{"formula": "(2×2)-O_hcp/Ru(0001) at θ_O = 0.25", "case": "Ru atom (bonded to 10 C) of intact adsorbed (2,4-dimethylpentadienyl)(ethylcyclopentadienyl)ruthenium, surface concentration Γ = 0.99 nm⁻²", "xc": "r2SCAN on r2SCAN+rVV10 geometries", "Ru Bader charge (ground state) [e]": 0.69, "Bader charge of Ru with the core hole (hole charge included) [e]": 0.38, "adsorbate's uptake of Bader electrons in response to core ionisation (overstates the charge transfer)": 0.76}